According to r²SCAN, the 12 Ga atoms in non-crystalline In–Ga–Zn oxide with [In]:[Ga]:[Zn] = 2:1:3 (non-defective cell, melt-quench realization 4) (remark: not checked against measurements; a learned potential made the glass) has a σ of the initial-state Ga 1s CLS over atoms of 0.19 eV, a lowest initial-state Ga 1s core-level shift (CLS) with respect to the mean binding energy of -0.47 eV and a max. initial-state Ga 1s BE shift (vs. the mean of these Ga atoms) of 0.26 eV.